Relaxed structures from a DFT study of the reaction O-B(OEt)2* + H2O → O-B(OH)(OEt)* + EtOH (co-reactant's ligand exchange; following O-H* + B(OEt)3 → O-B(OEt)2* + EtOH; the grafted B is bonded to one O of the surface) on α-cristobalite SiO2(101) with 4.9 single silanols per nm²

They can include metastable forms, forms that only their symmetry keeps from distorting, and reference structures, such as a clean host or a free molecule. Many lattices were held, and may come from another functional. Learned potentials proposed many of the starting structures, and made any amorphous part.

A slab (1 B, 4 C, 25 H, 66 O and 32 Si atoms), relaxed in r2SCAN+rVV10 with the first 40 atoms held:
128
Lattice="12.8567 0 0 -2.0524 12.6918 0 0 0 25" pbc="T T F"
H 7.08 2.814 6
H 3.353 5.987 6
H -0.375 9.16 6
H 8.755 12.333 6
H 1.73 0.184 6.474
H 10.859 3.357 6.474
H 7.132 6.53 6.474
H 3.405 9.703 6.474
O 5.86 1.102 7.332
O 2.133 4.275 7.332
O 11.262 7.448 7.332
O 7.535 10.621 7.332
Si 6.589 2.542 7.355
Si 2.862 5.715 7.355
Si -0.866 8.888 7.355
Si 8.264 12.061 7.355
Si 2.254 0.295 7.843
O 9.267 0.518 7.774
Si 11.383 3.467 7.843
O 5.539 3.691 7.774
Si 7.656 6.64 7.843
O 1.812 6.864 7.774
Si 3.929 9.813 7.843
O 10.941 10.037 7.774
O 0 2.816 7.898
O 9.129 5.989 7.898
O 5.402 9.162 7.898
O 1.675 12.335 7.898
Si 5.232 0.017 8.345
O 2.383 1.84 8.29
Si 1.505 3.19 8.345
O 11.512 5.013 8.29
Si 10.634 6.363 8.345
O 7.785 8.186 8.29
Si 6.907 9.536 8.345
O 4.058 11.358 8.29
O 7.806 2.577 8.414
O 4.078 5.75 8.414
O 0.351 8.923 8.414
O 9.481 12.096 8.414
Si 10.774 11.238 8.848
Si 9.108 1.72 8.855
O 10.409 2.678 8.865
Si 5.378 4.892 8.855
O 6.682 5.847 8.866
Si 1.652 8.066 8.856
O 2.954 9.022 8.866
O -0.772 12.186 8.869
O 5.237 0.63 9.841
O 1.53 3.838 9.818
O 10.67 7.003 9.824
O 6.946 10.181 9.819
O 10.509 10.663 10.334
O 8.936 1.155 10.36
O 5.186 4.325 10.357
O 1.468 7.509 10.365
O 0.124 2.128 11.23
O 9.214 5.317 11.215
O 5.473 8.505 11.202
Si 4.602 0.398 11.308
Si 0.873 3.566 11.26
Si 9.993 6.738 11.257
Si 6.263 9.922 11.25
O 1.742 11.681 11.306
O -0.172 4.755 11.597
O 8.962 7.934 11.589
O 5.248 11.128 11.581
O 3.603 1.619 11.657
Si 9.412 1.357 11.898
Si 5.663 4.534 11.893
Si 1.925 7.702 11.908
Si 11.026 10.833 11.855
O -0.363 10.175 11.976
O 10.891 0.763 12.149
O 7.138 3.927 12.134
O 3.407 7.117 12.161
O 9.513 2.921 12.295
O 5.783 6.102 12.269
O 2.011 9.259 12.339
O -1.672 12.386 12.268
O 5.781 0.395 12.414
Si 12.45 1.102 12.379
O 2.037 3.621 12.376
Si 8.684 4.302 12.37
O 11.146 6.751 12.394
Si 4.961 7.487 12.362
O 7.417 9.925 12.385
Si 1.136 10.619 12.368
Si -0.39 5.88 12.743
Si 8.729 9.051 12.741
O 8.363 0.56 12.833
Si 3.346 2.757 12.788
O 0.88 6.88 12.835
O 10.004 10.044 12.835
Si 5.057 12.229 12.759
O 4.622 3.757 12.855
O -0.144 1.795 13.831
O 8.904 5.027 13.819
O 5.213 8.209 13.806
O 1.14 11.283 13.831
H 0.78 1.785 14.135
H 6.127 8.187 14.13
O 8.375 8.308 14.149
O 2.952 2.107 14.212
H 9.806 4.975 14.169
O -0.725 5.158 14.166
H 8.675 7.395 14.247
H 4.96 10.519 14.198
O 4.859 11.48 14.184
H -0.384 4.263 14.292
H 3.488 1.361 14.576
H 0.818 9.122 14.883
B 1.8 11.466 15.016
H 6.539 1.487 15.217
H 3.145 8.212 15.158
O 4.304 0.046 15.259
C 1.353 9.203 15.834
H 5.23 2.445 15.934
H 1.93 7.143 15.877
C 2.402 8.126 15.953
O 1.957 10.503 15.951
C 5.91 1.606 16.103
C 5.151 0.334 16.392
H 3.776 12.183 16.538
H 0.617 9.127 16.641
H 6.556 1.853 16.948
H 2.918 8.192 16.914
H 4.519 0.434 17.28

A slab (1 B, 4 C, 25 H, 66 O and 32 Si atoms), relaxed in r2SCAN+rVV10 with the first 40 atoms held:
128
Lattice="12.8567 0 0 -2.0524 12.6918 0 0 0 25" pbc="T T F"
H 7.08 2.814 6
H 3.353 5.987 6
H -0.375 9.16 6
H 8.755 12.333 6
H 1.73 0.184 6.474
H 10.859 3.357 6.474
H 7.132 6.53 6.474
H 3.405 9.703 6.474
O 5.86 1.102 7.332
O 2.133 4.275 7.332
O 11.262 7.448 7.332
O 7.535 10.621 7.332
Si 6.589 2.542 7.355
Si 2.862 5.715 7.355
Si -0.866 8.888 7.355
Si 8.264 12.061 7.355
Si 2.254 0.295 7.843
O 9.267 0.518 7.774
Si 11.383 3.467 7.843
O 5.539 3.691 7.774
Si 7.656 6.64 7.843
O 1.812 6.864 7.774
Si 3.929 9.813 7.843
O 10.941 10.037 7.774
O 0 2.816 7.898
O 9.129 5.989 7.898
O 5.402 9.162 7.898
O 1.675 12.335 7.898
Si 5.232 0.017 8.345
O 2.383 1.84 8.29
Si 1.505 3.19 8.345
O 11.512 5.013 8.29
Si 10.634 6.363 8.345
O 7.785 8.186 8.29
Si 6.907 9.536 8.345
O 4.058 11.358 8.29
O 7.806 2.577 8.414
O 4.078 5.75 8.414
O 0.351 8.923 8.414
O 9.481 12.096 8.414
Si 9.108 1.722 8.849
O 10.409 2.678 8.865
Si 5.378 4.891 8.854
O 6.68 5.848 8.866
Si 1.651 8.066 8.854
O 2.955 9.019 8.866
Si 10.778 11.238 8.852
O -0.773 12.19 8.867
O 5.265 0.641 9.831
O 1.533 3.832 9.824
O 10.67 7.008 9.82
O 6.896 10.164 9.836
O 8.933 1.154 10.35
O 5.185 4.307 10.349
O 10.547 10.671 10.347
O 1.451 7.495 10.353
O 0.092 2.145 11.225
O 9.164 5.355 11.199
Si 9.974 6.757 11.247
O 1.734 11.675 11.239
Si 4.586 0.391 11.27
Si 0.862 3.571 11.262
O 5.449 8.526 11.297
Si 6.245 9.937 11.294
O 3.568 1.609 11.579
O -0.171 4.768 11.595
O 8.964 7.973 11.568
O 5.25 11.156 11.659
Si 9.406 1.393 11.88
Si 5.65 4.516 11.888
Si 1.911 7.698 11.894
Si 11.047 10.858 11.876
O 7.128 3.916 12.139
O 3.377 7.074 12.143
O -0.34 10.228 12.055
O 10.869 0.77 12.151
O 9.532 2.963 12.244
O 5.759 6.083 12.257
O 2.027 9.258 12.294
O -1.68 12.419 12.277
O 5.733 0.417 12.411
Si 12.424 1.122 12.377
O 2.018 3.592 12.396
Si 8.67 4.322 12.354
O 11.119 6.749 12.39
Si 4.921 7.456 12.404
O 7.425 9.946 12.404
Si 1.19 10.64 12.373
Si 3.338 2.716 12.74
Si -0.409 5.892 12.739
Si 8.742 9.07 12.74
O 8.334 0.646 12.824
O 4.604 3.72 12.836
O 0.851 6.901 12.827
O 10.009 10.072 12.841
Si 5.038 12.308 12.781
O -0.188 1.825 13.83
O 8.902 5.035 13.806
O 1.35 11.354 13.819
O 5.091 8.079 13.895
O 2.994 1.963 14.144
H 9.809 4.988 14.144
O 8.424 8.312 14.147
H 3.317 1.056 14.242
H 0.725 1.786 14.154
O -0.75 5.164 14.158
H 8.694 7.386 14.217
H 5.988 8.166 14.244
O 4.897 11.677 14.244
H -0.405 4.271 14.286
H 2.057 10.99 14.406
H 2.561 7.768 14.897
H 7.286 10.704 14.98
B 4.613 10.753 15.201
H 1.144 8.772 15.272
O 3.316 10.325 15.328
C 2.042 8.308 15.69
C 6.898 10.833 15.996
O 5.559 10.309 16.064
H 6.868 11.908 16.207
C 2.954 9.332 16.316
H 1.726 7.584 16.446
H 3.867 8.872 16.696
H 7.769 9.03 16.772
C 7.744 10.097 17.001
H 8.769 10.473 16.975
H 2.461 9.86 17.139
H 7.349 10.232 18.011

A slab (1 B, 4 C, 25 H, 66 O and 32 Si atoms), relaxed in r2SCAN+rVV10 with the first 40 atoms held:
128
Lattice="12.8567 0 0 -2.0524 12.6918 0 0 0 25" pbc="T T F"
H 7.08 2.814 6
H 3.353 5.987 6
H -0.375 9.16 6
H 8.755 12.333 6
H 1.73 0.184 6.474
H 10.859 3.357 6.474
H 7.132 6.53 6.474
H 3.405 9.703 6.474
O 5.86 1.102 7.332
O 2.133 4.275 7.332
O 11.262 7.448 7.332
O 7.535 10.621 7.332
Si 6.589 2.542 7.355
Si 2.862 5.715 7.355
Si -0.866 8.888 7.355
Si 8.264 12.061 7.355
Si 2.254 0.294 7.843
O 9.266 0.518 7.774
Si 11.383 3.467 7.843
O 5.539 3.691 7.774
Si 7.656 6.64 7.843
O 1.812 6.864 7.774
Si 3.929 9.813 7.843
O 10.942 10.037 7.774
O 0 2.816 7.898
O 9.129 5.989 7.898
O 5.402 9.162 7.898
O 1.675 12.335 7.898
Si 5.232 0.017 8.345
O 2.383 1.84 8.29
Si 1.505 3.19 8.345
O 11.512 5.013 8.29
Si 10.634 6.363 8.345
O 7.785 8.186 8.29
Si 6.907 9.536 8.345
O 4.058 11.358 8.29
O 7.806 2.577 8.414
O 4.078 5.75 8.414
O 0.351 8.923 8.414
O 9.48 12.096 8.414
Si 9.109 1.722 8.849
O 10.409 2.678 8.865
Si 5.377 4.891 8.855
O 6.68 5.848 8.866
Si 1.651 8.066 8.854
O 2.955 9.02 8.867
Si 10.778 11.238 8.853
O -0.774 12.191 8.867
O 5.263 0.643 9.83
O 1.533 3.832 9.824
O 10.67 7.01 9.82
O 6.895 10.165 9.836
O 8.935 1.154 10.349
O 10.551 10.671 10.348
O 5.185 4.308 10.35
O 1.453 7.496 10.354
O 0.092 2.148 11.23
O 9.165 5.359 11.198
Si 9.975 6.761 11.247
O 1.733 11.678 11.244
Si 4.584 0.395 11.269
Si 0.863 3.574 11.263
O 5.449 8.529 11.301
Si 6.245 9.941 11.295
O 3.565 1.613 11.577
O -0.169 4.772 11.595
O 8.966 7.976 11.57
O 5.251 11.161 11.66
Si 9.408 1.397 11.879
Si 5.651 4.518 11.889
Si 1.913 7.699 11.895
Si 11.051 10.859 11.878
O 7.129 3.917 12.138
O 3.379 7.074 12.146
O -0.336 10.231 12.064
O 10.869 0.772 12.154
O 9.536 2.967 12.24
O 5.761 6.085 12.259
O 2.031 9.259 12.294
O -1.678 12.421 12.277
O 5.733 0.426 12.407
Si 12.424 1.123 12.38
O 2.018 3.596 12.397
Si 8.671 4.325 12.353
O 11.12 6.752 12.39
Si 4.923 7.458 12.407
O 7.427 9.95 12.403
Si 1.195 10.641 12.379
Si 3.338 2.719 12.739
Si -0.408 5.896 12.739
Si 8.743 9.074 12.741
O 8.334 0.654 12.822
O 4.606 3.721 12.836
O 0.852 6.903 12.828
O 10.011 10.074 12.842
Si 5.038 12.317 12.778
O -0.187 1.821 13.836
O 8.902 5.037 13.806
O 1.364 11.349 13.826
O 5.095 8.08 13.899
O 2.995 1.964 14.143
H 9.809 4.991 14.143
O 8.424 8.319 14.149
H 3.321 1.058 14.241
H 0.727 1.785 14.157
O -0.75 5.168 14.158
H 8.694 7.393 14.221
H 5.992 8.17 14.247
O 4.892 11.695 14.242
H -0.406 4.275 14.287
H 2.073 10.986 14.411
H 2.598 7.769 14.908
H 7.312 10.741 14.943
B 4.638 10.772 15.208
H 1.187 8.777 15.296
O 3.348 10.327 15.347
C 2.085 8.306 15.707
C 6.931 10.909 15.956
O 5.605 10.353 16.061
H 6.874 11.992 16.114
C 3.004 9.325 16.331
H 1.77 7.579 16.46
H 3.923 8.862 16.695
H 7.856 9.17 16.809
H 8.824 10.646 16.925
C 7.809 10.247 16.986
H 2.521 9.844 17.166
H 7.424 10.423 17.993

A slab (1 B, 4 C, 25 H, 66 O and 32 Si atoms), relaxed in r2SCAN+rVV10 with the first 40 atoms held:
128
Lattice="12.8567 0 0 -2.0524 12.6918 0 0 0 25" pbc="T T F"
H 7.08 2.814 6
H 3.353 5.987 6
H -0.375 9.16 6
H 8.755 12.333 6
H 1.73 0.184 6.474
H 10.859 3.357 6.474
H 7.132 6.53 6.474
H 3.405 9.703 6.474
O 5.86 1.102 7.332
O 2.133 4.275 7.332
O 11.262 7.448 7.332
O 7.535 10.621 7.332
Si 6.589 2.542 7.355
Si 2.862 5.715 7.355
Si -0.866 8.888 7.355
Si 8.264 12.061 7.355
Si 2.254 0.295 7.843
O 9.267 0.518 7.774
Si 11.383 3.467 7.843
O 5.539 3.691 7.774
Si 7.656 6.64 7.843
O 1.812 6.864 7.774
Si 3.929 9.813 7.843
O 10.941 10.037 7.774
O 0 2.816 7.898
O 9.129 5.989 7.898
O 5.402 9.162 7.898
O 1.675 12.335 7.898
Si 5.232 0.017 8.345
O 2.383 1.84 8.29
Si 1.505 3.19 8.345
O 11.512 5.013 8.29
Si 10.634 6.363 8.345
O 7.785 8.186 8.29
Si 6.907 9.536 8.345
O 4.058 11.358 8.29
O 7.806 2.577 8.414
O 4.078 5.75 8.414
O 0.351 8.923 8.414
O 9.481 12.096 8.414
Si 1.651 8.065 8.85
Si 9.108 1.72 8.855
O 10.409 2.678 8.864
Si 5.378 4.892 8.857
O 6.681 5.848 8.865
O 2.954 9.022 8.868
Si 10.777 11.238 8.851
O -0.772 12.188 8.868
O 5.232 0.635 9.838
O 1.524 3.848 9.813
O 10.666 7.007 9.823
O 6.937 10.177 9.822
O 1.458 7.479 10.344
O 10.541 10.664 10.342
O 8.937 1.156 10.36
O 5.187 4.332 10.362
O 0.115 2.151 11.231
O 9.194 5.341 11.221
O 5.456 8.523 11.223
Si 4.594 0.425 11.306
Si 0.863 3.589 11.255
Si 9.983 6.756 11.256
Si 6.255 9.934 11.257
O 1.725 11.715 11.324
O 3.601 1.653 11.643
O -0.182 4.779 11.588
O 8.961 7.962 11.584
O 5.247 11.149 11.584
Si 9.411 1.373 11.896
Si 5.657 4.548 11.9
Si 1.921 7.695 11.879
Si 11.037 10.852 11.871
O -0.354 10.204 12.048
O 7.13 3.938 12.149
O 3.396 7.101 12.146
O 10.888 0.781 12.158
O 9.51 2.94 12.28
O 5.78 6.117 12.275
O 2.03 9.264 12.252
O -1.672 12.411 12.265
O 5.778 0.427 12.408
Si 12.446 1.124 12.383
O 2.029 3.655 12.367
Si 8.677 4.317 12.374
O 11.135 6.769 12.394
Si 4.942 7.492 12.371
O 7.408 9.939 12.393
Si 1.167 10.623 12.381
Si -0.399 5.902 12.737
Si 8.727 9.071 12.744
O 8.36 0.583 12.834
Si 3.332 2.782 12.781
O 0.87 6.905 12.826
O 9.997 10.07 12.838
Si 5.051 12.257 12.755
O 4.61 3.778 12.863
O -0.142 1.817 13.834
O 8.906 5.033 13.826
O 5.157 8.206 13.826
O 1.274 11.218 13.868
H 0.786 1.815 14.128
O 2.914 2.12 14.193
H 9.811 4.981 14.169
O -0.73 5.18 14.162
H 6.066 8.185 14.164
O 8.383 8.325 14.151
H 4.955 10.565 14.223
O 4.831 11.522 14.185
H -0.376 4.292 14.297
H 8.694 7.416 14.254
H 3.442 1.372 14.57
H 2.466 8.881 14.684
B 1.96 11.48 15.023
H 6.452 1.634 15.105
H 0.017 9.214 15.153
O 4.269 0.112 15.287
C 2.115 9.135 15.688
H 5.138 2.586 15.821
H 0.57 7.65 15.765
C 0.671 8.732 15.886
O 2.32 10.54 15.925
C 5.846 1.774 16.004
C 5.136 0.495 16.377
H 2.761 8.623 16.404
H 3.793 12.377 16.554
H 6.509 2.077 16.818
H 0.328 9.002 16.887
H 4.519 0.623 17.273

A slab (1 B, 4 C, 27 H, 67 O and 32 Si atoms), relaxed in r2SCAN+rVV10 with the first 40 atoms held:
131
Lattice="12.8567 0 0 -2.0524 12.6918 0 0 0 25" pbc="T T F"
H 7.08 2.814 6
H 3.353 5.987 6
H -0.375 9.16 6
H 8.755 12.333 6
H 1.73 0.184 6.474
H 10.859 3.357 6.474
H 7.132 6.53 6.474
H 3.405 9.703 6.474
O 5.86 1.102 7.332
O 2.133 4.275 7.332
O 11.262 7.448 7.332
O 7.535 10.621 7.332
Si 6.589 2.542 7.355
Si 2.862 5.715 7.355
Si -0.866 8.888 7.355
Si 8.264 12.061 7.355
Si 2.254 0.295 7.843
O 9.267 0.518 7.774
Si 11.383 3.467 7.843
O 5.539 3.691 7.774
Si 7.656 6.64 7.843
O 1.812 6.864 7.774
Si 3.929 9.813 7.843
O 10.941 10.037 7.774
O 0 2.816 7.898
O 9.129 5.989 7.898
O 5.402 9.162 7.898
O 1.675 12.335 7.898
Si 5.232 0.017 8.345
O 2.383 1.84 8.29
Si 1.505 3.19 8.345
O 11.512 5.013 8.29
Si 10.634 6.363 8.345
O 7.785 8.186 8.29
Si 6.907 9.536 8.345
O 4.058 11.358 8.29
O 7.806 2.577 8.414
O 4.078 5.75 8.414
O 0.351 8.923 8.414
O 9.481 12.096 8.414
Si 10.774 11.238 8.846
Si 9.108 1.72 8.853
O 10.409 2.678 8.864
Si 5.379 4.893 8.852
O 6.681 5.849 8.865
Si 1.649 8.066 8.852
O 2.955 9.018 8.868
O -0.772 12.186 8.869
O 5.256 0.644 9.831
O 1.544 3.817 9.832
O 10.682 7.012 9.818
O 6.915 10.159 9.837
O 1.435 7.495 10.35
O 10.511 10.658 10.329
O 8.942 1.153 10.356
O 5.196 4.318 10.351
O 0.149 2.094 11.235
O 9.237 5.308 11.189
O 1.802 11.636 11.25
Si 4.619 0.377 11.287
Si 0.9 3.529 11.279
Si 10.012 6.729 11.251
O 5.491 8.517 11.307
Si 6.288 9.931 11.306
O 3.586 1.57 11.638
O -0.145 4.712 11.629
O 8.977 7.914 11.598
O 5.301 11.148 11.676
Si 11.063 10.808 11.838
Si 9.438 1.359 11.886
Si 5.687 4.517 11.882
Si 1.926 7.666 11.882
O -0.321 10.159 11.922
O 10.909 0.736 12.124
O 7.168 3.916 12.11
O 3.4 7.044 12.075
O 9.563 2.926 12.27
Si 8.713 4.294 12.348
O 5.789 6.081 12.278
O 2.035 9.219 12.322
Si 1.183 10.591 12.323
O -1.644 12.357 12.276
O 5.783 0.418 12.404
Si 12.464 1.066 12.375
O 2.052 3.553 12.416
O 11.17 6.731 12.381
Si 4.929 7.444 12.384
O 7.474 9.914 12.407
O 8.388 0.602 12.843
Si 3.387 2.707 12.78
O 4.656 3.711 12.83
Si -0.376 5.858 12.751
O 0.9 6.849 12.834
Si 8.779 9.029 12.759
O 10.065 10.012 12.833
Si 5.068 12.286 12.814
O -0.155 1.746 13.839
O 8.925 5.026 13.795
O 1.209 11.308 13.751
O 5.01 8.071 13.889
H 9.825 4.978 14.15
H 0.754 1.706 14.173
O 3.077 2.037 14.226
O -0.734 5.164 14.182
H 8.656 7.341 14.214
H 5.882 8.326 14.217
O 8.499 8.294 14.182
H -0.373 4.284 14.343
O 4.871 11.622 14.268
H 3.678 1.348 14.564
H 0.284 8.756 14.651
H 4.015 11.797 14.701
H -1.103 10.855 14.782
H 3.701 9.265 14.858
B 1.388 11.531 15.081
H -1.351 8.424 15.235
O 2.388 12.437 15.403
C -0.411 8.93 15.476
O 3.014 9.602 15.456
C -0.667 10.406 15.681
H 2.56 8.814 15.77
O 0.526 11.121 16.039
H 6.671 0.819 16.375
H 5.384 2.04 16.361
H -0.001 8.477 16.382
H -1.367 10.567 16.504
C 4.705 0.039 16.795
C 5.742 1.133 16.856
H 3.768 0.339 17.274
H 3.003 11.81 17.271
H 5.962 1.379 17.898

A slab (1 B, 4 C, 27 H, 67 O and 32 Si atoms), relaxed in r2SCAN+rVV10 with the first 40 atoms held:
131
Lattice="12.8567 0 0 -2.0524 12.6918 0 0 0 25" pbc="T T F"
H 7.08 2.814 6
H 3.353 5.987 6
H -0.375 9.16 6
H 8.755 12.333 6
H 1.73 0.184 6.474
H 10.859 3.357 6.474
H 7.132 6.53 6.474
H 3.405 9.703 6.474
O 5.86 1.102 7.332
O 2.133 4.275 7.332
O 11.262 7.448 7.332
O 7.535 10.621 7.332
Si 6.589 2.542 7.355
Si 2.862 5.715 7.355
Si -0.866 8.888 7.355
Si 8.264 12.061 7.355
Si 2.254 0.295 7.843
O 9.267 0.518 7.774
Si 11.383 3.467 7.843
O 5.539 3.691 7.774
Si 7.656 6.64 7.843
O 1.812 6.864 7.774
Si 3.929 9.813 7.843
O 10.941 10.037 7.774
O 0 2.816 7.898
O 9.129 5.989 7.898
O 5.402 9.162 7.898
O 1.675 12.335 7.898
Si 5.232 0.017 8.345
O 2.383 1.84 8.29
Si 1.505 3.19 8.345
O 11.512 5.013 8.29
Si 10.634 6.363 8.345
O 7.785 8.186 8.29
Si 6.907 9.536 8.345
O 4.058 11.358 8.29
O 7.806 2.577 8.414
O 4.078 5.75 8.414
O 0.351 8.923 8.414
O 9.481 12.096 8.414
Si 10.777 11.238 8.848
Si 9.11 1.722 8.851
O 10.409 2.68 8.864
Si 5.379 4.892 8.851
O 6.68 5.85 8.864
Si 1.65 8.063 8.851
O 2.951 9.023 8.867
O -0.772 12.187 8.868
O 5.233 0.631 9.838
O 1.537 3.839 9.82
O 10.679 7.018 9.816
O 6.895 10.178 9.83
O 5.202 4.301 10.344
O 1.46 7.463 10.341
O 10.532 10.663 10.337
O 8.956 1.158 10.357
O 0.141 2.144 11.244
O 9.198 5.359 11.201
Si 9.995 6.767 11.248
Si 4.601 0.447 11.31
Si 0.887 3.583 11.269
O 5.444 8.558 11.296
Si 6.254 9.96 11.295
O 1.734 11.736 11.369
O 3.609 1.679 11.626
O -0.16 4.771 11.599
O 8.978 7.974 11.575
O 5.267 11.18 11.676
Si 9.454 1.4 11.882
Si 5.689 4.545 11.871
Si 1.941 7.671 11.873
Si 11.057 10.841 11.855
O -0.335 10.18 11.996
O 7.159 3.925 12.13
O 3.408 7.055 12.125
O 10.919 0.78 12.151
O 9.57 2.971 12.243
O 5.82 6.118 12.199
O 2.053 9.242 12.231
O -1.639 12.396 12.259
O 5.792 0.475 12.4
Si 12.479 1.108 12.387
O 2.04 3.638 12.398
Si 8.702 4.325 12.353
O 11.147 6.769 12.386
Si 4.947 7.465 12.391
O 7.444 9.958 12.391
Si 1.182 10.592 12.363
Si -0.389 5.902 12.738
Si 8.75 9.077 12.739
O 8.394 0.656 12.84
Si 3.368 2.793 12.789
O 4.641 3.798 12.848
O 0.881 6.901 12.83
O 10.028 10.068 12.84
Si 5.08 12.342 12.795
O 8.926 5.035 13.81
O -0.111 1.772 13.851
O 5.121 8.052 13.893
O 1.275 11.13 13.887
H 9.837 4.999 14.142
O 8.427 8.326 14.148
H 0.81 1.749 14.159
O 3.032 2.116 14.212
O -0.746 5.192 14.162
H 8.68 7.395 14.212
H 6.026 8.218 14.189
H -0.34 4.336 14.343
O 4.919 11.787 14.304
H 4.292 11.061 14.513
H -0.828 8.723 14.634
H 3.733 1.572 14.666
H 6.189 3.1 14.824
H 5.591 0.277 15.063
B 1.644 10.564 15.078
H -0.849 11.176 15.141
H 7.42 1.88 15.206
O 2.967 10.206 15.23
O 4.918 0.806 15.529
H 10.557 9.152 15.512
C 6.652 2.532 15.634
C -1.212 9.088 15.592
C -0.63 10.442 15.924
H 3.132 9.752 16.062
O 0.794 10.335 16.1
H 7.15 3.237 16.307
C 5.618 1.724 16.388
H -0.956 8.363 16.368
H 4.845 2.37 16.811
H -1.024 10.821 16.87
H 6.077 1.163 17.21

A slab (1 B, 4 C, 27 H, 67 O and 32 Si atoms), relaxed in r2SCAN+rVV10 with the first 40 atoms held:
131
Lattice="12.8567 0 0 -2.0524 12.6918 0 0 0 25" pbc="T T F"
H 7.08 2.814 6
H 3.353 5.987 6
H -0.375 9.16 6
H 8.755 12.333 6
H 1.73 0.184 6.474
H 10.859 3.357 6.474
H 7.132 6.53 6.474
H 3.405 9.703 6.474
O 5.86 1.102 7.332
O 2.133 4.275 7.332
O 11.262 7.448 7.332
O 7.535 10.621 7.332
Si 6.589 2.542 7.355
Si 2.862 5.715 7.355
Si -0.866 8.888 7.355
Si 8.264 12.061 7.355
Si 2.254 0.295 7.843
O 9.267 0.518 7.774
Si 11.383 3.467 7.843
O 5.539 3.691 7.774
Si 7.656 6.64 7.843
O 1.812 6.864 7.774
Si 3.929 9.813 7.843
O 10.941 10.037 7.774
O 0 2.816 7.898
O 9.129 5.989 7.898
O 5.402 9.162 7.898
O 1.675 12.335 7.898
Si 5.232 0.017 8.345
O 2.383 1.84 8.29
Si 1.505 3.19 8.345
O 11.512 5.013 8.29
Si 10.634 6.363 8.345
O 7.785 8.186 8.29
Si 6.907 9.536 8.345
O 4.058 11.358 8.29
O 7.806 2.577 8.414
O 4.078 5.75 8.414
O 0.351 8.923 8.414
O 9.481 12.096 8.414
Si 9.1 1.72 8.844
Si 10.777 11.236 8.85
O 10.412 2.665 8.869
Si 5.384 4.893 8.855
O 6.682 5.852 8.864
Si 1.652 8.066 8.853
O 2.954 9.023 8.865
O -0.776 12.193 8.869
O 5.244 0.648 9.835
O 1.477 3.78 9.848
O 10.688 7.031 9.808
O 6.967 10.192 9.814
O 8.841 1.15 10.33
O 10.559 10.641 10.337
O 5.237 4.331 10.364
O 1.48 7.484 10.351
O 9.374 5.274 11.218
O 5.522 8.5 11.189
Si 4.639 0.427 11.315
Si 10.062 6.74 11.259
Si 6.306 9.915 11.251
O 1.753 11.729 11.313
Si 0.94 3.622 11.362
O 0.188 2.196 11.543
O 8.969 7.882 11.601
O 5.281 11.108 11.596
O 3.664 1.652 11.701
O -0.08 4.824 11.703
Si 9.42 1.306 11.829
O 10.89 0.636 11.88
Si 5.778 4.553 11.88
Si 1.989 7.715 11.872
Si 11.078 10.796 11.86
O -0.297 10.181 12.018
O 7.26 3.955 12.097
O 3.463 7.098 12.106
O 2.119 9.29 12.222
O 9.598 2.851 12.265
O 5.871 6.122 12.26
Si 5.008 7.481 12.345
O -1.667 12.351 12.289
O 5.838 0.403 12.401
Si 12.372 1.013 12.398
O 2.199 3.734 12.364
Si 8.818 4.264 12.364
O 11.224 6.838 12.372
O 7.467 9.912 12.378
Si 1.216 10.622 12.364
Si 8.764 9.016 12.739
O 8.426 0.524 12.836
Si 3.464 2.825 12.806
Si -0.329 5.983 12.821
O 10.056 9.99 12.828
Si 5.095 12.218 12.762
O 4.775 3.772 12.869
O 0.958 6.972 12.866
O 9.059 4.955 13.82
O 5.212 8.206 13.797
O 1.305 11.217 13.852
O 12.309 1.505 13.96
H 9.977 4.963 14.141
H 6.115 8.171 14.148
O 8.401 8.308 14.162
H 4.96 10.527 14.218
O 4.88 11.49 14.195
O 3.103 2.252 14.269
O -0.71 5.379 14.262
H 8.755 7.422 14.312
H 11.899 0.891 14.576
H 3.55 1.439 14.612
H -0.082 4.735 14.706
H 2.477 8.873 14.673
H 0.302 2.762 14.92
B 1.984 11.474 15.013
H 6.588 1.502 15.113
H 0.022 9.211 15.106
H 1.686 3.331 15.154
O 4.316 0.101 15.281
O 0.753 3.511 15.351
H 0.562 7.645 15.72
C 2.112 9.125 15.673
H 5.321 2.539 15.791
C 0.664 8.726 15.847
O 2.323 10.528 15.917
C 5.976 1.69 15.999
C 5.189 0.459 16.378
H 2.746 8.608 16.396
H 3.796 12.306 16.582
H 6.641 1.965 16.821
H 0.308 8.992 16.845
H 4.565 0.637 17.26
